First-principles data

## a-InGaZnO (In:Ga:Zn = 3:2:1), O atom (bonded to 3 In; to 4 In without the defect; 3.94 Å from the defect) at interstitial H (charge +1; as a hydroxyl; nearest metals Ga at 2.5 Å, In at 2.7 Å, Zn at 2.8 Å, Ga at 3.1 Å and In at 3.1 Å)
HSE06 on r2SCAN geometries results
remark: such values missed their lab check; a learned potential made the glass; includes a lasting rearrangement of the glass
¹⁷O C_Q: 4.73 MHz

## amorphous In-Zn oxide (In:Zn = 1:2), O atom (bonded to 1 In and 3 Zn at 1.93 to 2.20 Å), defect-free, quenched sample 7
HSE06 on r2SCAN geometries results
remark: such values missed their lab check; a learned potential made the glass
¹⁷O C_Q: 1.20 MHz

## amorphous ternary oxide containing gallium and zinc in a mole ratio of 2 to 1, O atom (bonded to 2 Ga and 1 Zn; 3.19 Å from the defect) at interstitial H (charge +1; as a hydroxyl; nearest metals Ga at 2.4 Å, Zn at 2.5 Å, Ga at 2.5 Å, Ga at 2.6 Å and Zn at 3.3 Å)
LAK on r2SCAN geometries results
remark: such values missed their lab check; a learned potential made the glass
¹⁷O C_Q: 4.92 MHz

## amorphous In-Ga oxide (In:Ga = 1:5), O atom (bonded to 1 In and 2 Ga; 3.73 Å from the defect) at interstitial H (charge -1; as a hydroxyl; nearest metals Ga at 2.5 Å, Ga at 2.6 Å, Ga at 2.8 Å, Ga at 3.0 Å and Ga at 3.2 Å)
LAK on r2SCAN geometries results
remark: such values missed their lab check; a learned potential made the glass; metals trap two of the electrons, and in HSE06 such forms are almost never as stable as charge +1; includes a lasting rearrangement of the glass
¹⁷O C_Q: 4.37 MHz

## amorphous InGaZnO4 with a low mass density of 4.75 g cm⁻³, O atom (bonded to 2 In and 1 Zn; 3.13 Å from the defect) at an O vacancy with one H 3.0 Å away (charge -1; as H on metal; the missing O was bonded to 2 In and 1 Zn; the metals nearest to the vacant site are In at 1.4 Å, In at 2.4 Å, Zn at 2.6 Å, Ga at 3.1 Å and In at 3.7 Å)
r2SCAN meta-GGA results
remark: such values missed their lab check; a learned potential made the glass; metals trap two of the electrons, and in HSE06 such forms are almost never as stable as charge +1
¹⁷O C_Q: 4.33 MHz
electric field gradient asymmetry parameter: 0.43

## amorphous ternary oxide containing gallium and zinc in a mole ratio of 5 to 1, O atom (bonded to 2 Ga and 1 Zn at 1.92 to 1.96 Å), no defects, quench #4
r2SCAN meta-GGA results
remark: such values missed their lab check; a learned potential made the glass; the sign means little, as η is near 1
¹⁷O C_Q: -3.49 MHz
electric field gradient asymmetry parameter: 0.99

## amorphous ternary oxide containing indium and gallium in a mole ratio of 1 to 2, O atom (bonded to 1 In and 3 Ga; 2.77 Å from the defect) at interstitial H (charge -1; as H on metal; nearest metals Ga at 1.6 Å, In at 2.1 Å, Ga at 2.8 Å, Ga at 2.8 Å and Ga at 2.8 Å)
r2SCAN meta-GGA results
remark: such values missed their lab check; a learned potential made the glass; usually not the lowest form at this charge
¹⁷O C_Q: -2.03 MHz
electric field gradient asymmetry parameter: 0.67

## amorphous ternary oxide containing indium and zinc in a mole ratio of 1 to 1, O atom (bonded to 2 In and 2 Zn at 1.85 to 2.36 Å), no defects, quench #7
HSE06 on r2SCAN geometries results
remark: such values missed their lab check; a learned potential made the glass
¹⁷O C_Q: 2.77 MHz

## amorphous ternary oxide containing indium and gallium in a mole ratio of 3 to 1, O atom (bonded to 4 In at 2.04 to 2.32 Å), no defects, quench #8
r2SCAN meta-GGA results
remark: such values missed their lab check; a learned potential made the glass
¹⁷O C_Q: -3.29 MHz
electric field gradient asymmetry parameter: 0.37

## amorphous In-Ga-Zn oxide (In:Ga:Zn = 1:1:4), O atom (bonded to 2 Ga and 1 Zn; 2.83 Å from the defect) at an O vacancy holding two H (charge +2; as one H on metal and a hydroxyl; the missing O was bonded to 1 In, 1 Ga and 2 Zn; nearest metals Ga at 1.9 Å, Zn at 2.0 Å, In at 2.6 Å, Ga at 3.3 Å and Zn at 3.5 Å)
r2SCAN meta-GGA results
remark: such values missed their lab check; a learned potential made the glass; the structure isn't a minimum in HSE06; the sign means little, as η is near 1
¹⁷O C_Q: -4.00 MHz
electric field gradient asymmetry parameter: 0.99

## a-InGaZnO (In:Ga:Zn = 5:1:6), O atom (bonded to 2 In, 1 Ga and 1 Zn at 1.94 to 2.22 Å), no defects, quench #5
HSE06 on r2SCAN geometries results
remark: such values missed their lab check; a learned potential made the glass
¹⁷O C_Q: 2.84 MHz

## a-InGaZnO (In:Ga:Zn = 2:3:1), O atom (bonded to 1 In and 2 Ga at 1.83 to 2.12 Å), no defects, quench #3
r2SCAN meta-GGA results
remark: such values missed their lab check; a learned potential made the glass
¹⁷O C_Q: 5.75 MHz
electric field gradient asymmetry parameter: 0.48